First-principles data

| formula | case | functional | electron affinity [eV] |
|---|---|---|---|
| In2PBr | isolated sheet, biaxially strained in plane by +2.4% | DFT (PBEsol) | 5.49 |
| Sc2Ge2S5 | isolated sheet | DFT-LDA | 5.14 |